crystal	space group	case	method	remark	result
Ti4Nb3VN8	Cm, #8	substitutional Zr on the Ti site (site 3 of 4), 1 in 12	PET-OMat-S (machine-learned potential)	-	substitution energy 0.09 eV
WCrB2	I4_1md, #109	(100) surface, 7.5 Å film	GGA-PBEsol	-	mean distance to the nearest neighbour 1.992 Å; distance between the film's outermost nuclei 6.033 Å; shortest distance between two atoms 1.744 Å
Ti3MoSi4	Cmc2_1, #36	neutral Ti-on-Mo antisite defect, 32-atom cell, from the pure elements	MS-PBEl	doubtful: it includes the strain energy of another functional's geometry	formation energy -1.16 eV
cerium fluorosulfide	P4/nmm, #129	(001) surface, 13.8 Å film	PBEsol+SOC	-	net magnetic moment 0.29 μB per atom
Pt3In	P63/mmc	-	HSE	-	density of states within about 0.4 eV of the Fermi level 0.570 states/eV per atom
ordered Ta1.5Nb0.5CN	P-6m2, #187	(11-20) surface, 7.4 Å film	r²SCAN	-	mean distance to the nearest neighbour 2.123 Å; distance between the film's outermost nuclei 5.975 Å; shortest distance between two atoms 2.023 Å
Ta6WMo5	C2/m, #12	substitutional Ti on the Mo site (site 3 of 3), 1 in 10	PET-OMat-S (machine-learned potential)	-	substitution energy 0.38 eV
bismuth selenobromide	P6_3mc, #186	sheet, 4 layers	PBEsol+D3(BJ)	doubtful	ionization potential 6.28 eV
TaWReS6	Cm, #8	sheet, 2 layers	DFT-LDA	-	theoretical smallest direct gap 1.238 eV
Ca3TaNb3N8	R-3m, #166	-	HSE	-	formation energy -1.16 eV per atom
HfP2O6F2	P-3m1	-	HSE06+D3	-	theoretical smallest direct gap 6.740 eV
K2PdS2	Cmc2_1, #36	(010) surface, 22.9 Å film	HISS+SOC	-	theoretical band gap 1.81 eV